Computed values

Crystal; Method; Density of states at the Fermi level [states/eV per atom]
MnP-type NiSi; PBEsol; 0.261